transition-state theory on rev-vdW-DF2//r2SCAN+rVV10 run on amorphous HfO2 with 6.7 OH per 100 Å² of surface, reaction Hthd → thd* + H* (by O-H scission; Hthd = 2,2,6,6-tetramethyl-3,5-heptanedione (enol)), in-plane cell area 2.39 nm², pressure of the gas 10 Pa (remark: this method missed its lab check on sticking probabilities; a lower path may exist; an unconfirmed saddle; one patch of a glass that a learned potential made; other bonds change too; with estimated vibrations) finished: log10[k(250 °C)/s⁻¹] for the adsorbed precursor state reacting = 12.8
r2SCAN+rVV10 run on α-quartz SiO2(10-10) with 7.6 vicinal silanols per nm², etch step (*O)3Si(OH) + HF(g) + HF(g) → (*O)3SiF + HF(g) + H2O(g) (HF replacing OH, with a second HF as the proton's relay), simulation cell of 1.31 nm² finished: new Si-F bond length in the product = 1.58 Å
PBEsol on HSE06 geometries run on Si2N2O (space group Cmc21), (O_N–Vac_N) defect complex, charge +1, spin 1/2, about C1 symmetry, nucleus: O with 2 Si at 1.62 to 1.65 Å, 3.94 Å from the atom with the most spin (remark: this charge is never the stable one) finished: isotropic part of the ¹⁷O hyperfine tensor = -29.6 MHz, ¹⁷O anisotropic HFCC A_aniso (A∥ = A_iso + 2A_aniso) = -2.83 MHz, ¹⁷O CQ = -5.24 MHz, spin-up minus spin-down electron count in the atom's Voronoi cell = 0.021 electrons
r2SCAN+rVV10//rev-vdW-DF2 run on dissociation of cyclo[CH2CH2CH2CHCHCH]* into chd* and H* on the Ru(10-15) surface, chd: 1,3-cyclohexadiene (remark: not checked against measurements) finished: energy of reaction with all species adsorbed separately = -0.55 eV
r2SCAN+rVV10//rev-vdW-DF2 run on C adatom on Si-terminated TaSi2(10-12) (remark: the same calculation in rev-vdW-DF2 missed its lab check; the surface itself rearranges) finished: E_f (vs. CH4(g), H2(g)) = 2.09 eV
hybrid DFT (HSE06) run on cubic Y2O3 (space group Ia-3), interstitial H next to interstitial O, in its lowest form at each charge (remark: not checked against measurements) finished: ΔE^f (q = -1, EF = Ev, hydrostatic, ΔV/V0 = -1.5%) = 136 meV, ΔE^f (q = -1, EF = Ev, hydrostatic, ΔV/V0 = +1.5%) = -131 meV, strain-induced change in formation energy of the defect in charge state -1 with the Fermi level at the valence band maximum, most favourable orientation, (001) biaxial strain of -2% = 101 meV, strain-induced change in formation energy of the defect in charge state -1 with the Fermi level at the valence band maximum, most favourable orientation, (001) biaxial strain of +2% = -319 meV, ΔE_form (-1% strain, uniaxial stress ∥ [110], q = -1, EF at VBM, most stable orientation) = 4 meV, ΔE_form (+1% strain, uniaxial stress ∥ [110], q = -1, EF at VBM, most stable orientation) = -116 meV
ωB97M-V//ωB97X-D3(BJ) run on reaction GeH3(SiH3)⁺(g) → GeH2(SiH3)⁺(g) + H(g) (remark: not checked against measurements) finished: ΔE of dissociation at 0 K = 1.43 eV
HSE06 on r2SCAN geometries run on low-density amorphous InGaZnO4 (4.75 g/cm³), interstitial H (charge 0; as H on metal; nearest metals Zn at 1.7 Å, In at 2.6 Å, In at 2.8 Å, In at 3.0 Å and Ga at 3.2 Å) (remark: not checked against measurements; a learned potential made the glass; the structure isn't a minimum in HSE06; this form is never the stable one in HSE06) finished: In, Ga and H hyperfine-induced ESR width (SD of the full spectrum about its centre) = 22.7 mT, residual In, Ga and H hyperfine-induced ESR width without the dominant nucleus (SD of the full spectrum about its centre) = 11.7 mT, spin PR (fraction of the ~170-atom supercell) = 0.028
rev-vdW-DF2 run on the reaction SiCl2* → SiCl* + Cl* on Si-terminated C54-TiSi2(111) precovered with 17.6 Si per nm², 1.36 nm² cell (remark: this method missed its lab check on clean surfaces' barriers; the surface itself rearranges; the layer rearranges into a lower form than its reference; an adsorbed state may be short-lived; the layer has a lower arrangement that the search missed; the search may have missed a lower arrangement of the layer) finished: reverse activation energy relative to the separately adsorbed products = 0.75 eV
HSE06 (partly with r2SCAN force constants) + T-matrix and Boltzmann transport run on BN (space group F-43m), C_B, 1E20 defects/cc, defect charge +1, free-carrier scattering off (remark: the same calculation in r2SCAN missed its lab check on dopants that give free carriers) finished: lattice thermal conductivity at 300 K with defect scattering from the mass difference only = 902 W m-1 K-1
r2SCAN+rVV10 run on a 5-atom Ag cluster on hydroxylated α-Al2O3(0001), with 15.3 bridging OH per nm², lowest flat-lying form (remark: the flat form isn't level) finished: min. d(Ag–Ag), intracluster = 2.65 Å, shortest bond length to surface O = 2.31 Å, cluster charge by Bader (QTAIM) partitioning = 0.07 e, cluster-projected net spin moment, Hirshfeld scheme = 1.0 μB, E_adh, frozen free-cluster reference (positive = bound) = 1.48 eV
rev-vdW-DF2 run on reaction Rh(cod)* + O* → Rh(cyclo[CH2CH2CHCHCH2CHCHCH])* + OH* on Rh(111), cod: 1,5-cyclooctadiene (remark: this method puts whole depositions too far uphill) finished: energy of reaction with all species adsorbed separately = 0.40 eV
r2SCAN+rVV10 run on slab of Si(111) in which every first-layer atom is bonded to one CH3, etch step (*Si)3Si(CH3) + H2O(g) + H2O(g) → (*Si)3Si(OH) + CH4(g) + H2O(g) (H2O replacing CH3, with a second H2O as the proton's relay), simulation cell of 1.15 nm² finished: new Si-O bond length in the product = 1.69 Å
B2GP-PLYP-D3(BJ)//ωB97X-D3(BJ) run on gaseous AlH2(AsH3), name: (arsine)dihydridoaluminium (remark: not checked against measurements) finished: vertical IE = 6.66 eV, IP_ad = 5.85 eV, EA_v = 0.41 eV, adiabatic electron affinity (EA_a) = 0.82 eV, vertical photodetachment energy of the anion = 1.15 eV
r2SCAN + Landauer transport run on interstitial oxygen impurity at a Σ5 [001](210) symmetric tilt boundary in NiAl (CsCl structure), solute coverage 5.45 atoms/nm² (remark: this method missed its lab check on pure metals' clean boundaries; the solute changed the boundary's structure; may not be converged) finished: RA_doped − RA_clean = 0.676 fΩ m², Sharvin-corrected specific resistance = 1.49 fΩ m², mean electron reflectivity = 60.3 %, conductance per area from the Landauer formula = 0.4038 ×10¹⁵ S/m²
r2SCAN+rVV10 run on clean Mo(110), GaCl3 adsorbed on a full inhibitor layer of butanethiol (bound by BuSH → C4H9S* + ½ H2; 5.9 per nm²), A = 1.54 nm² per cell (remark: not checked against measurements) finished: energy change on adsorption of the intact molecule (negative if bound) = -0.44 eV